crystal	space group	functional	mean vibrational wavenumber of the K sublattice [cm-1]	mean vibrational wavenumber of the Cu sublattice [cm-1]	mean vibrational wavenumber of the P sublattice [cm-1]	mean vibrational wavenumber of the O sublattice [cm-1]
potassium copper phosphate	Cmce	r2SCAN	120	215	624	500